Simulation summary

- CuAu-ordered Ga$_{0.5}$Al$_{0.5}$N, under 7.5 GPa: hybrid DFT (HSE06) calculated bandgap 4.47 eV
- double perovskite strontium aluminum tantalate (space group Fm-3m, cubic): PET-OMAD-S (machine-learned potential) atomic volume 11.7 Å³ per atom
- GaAl$_{3}$N$_{3}$As (space group Pm, monoclinic), uniaxial strain ∥ [100]: +1.6%: MS-PBEl atomic volume 13.5 Å³ per atom
- WNb$_{2}$AlC$_{2}$ (space group P3m1, trigonal): PET-OMat-S (machine-learned potential) arithmetic mean of the Voigt and Reuss shear moduli 112.4 GPa, Hill-averaged Young's modulus 284.6 GPa, elastic stiffness constant C$_{11}$ 340.7 GPa, elastic stiffness constant C$_{12}$ 111.0 GPa, elastic stiffness constant C$_{13}$ 153.8 GPa, elastic stiffness constant C$_{33}$ 308.9 GPa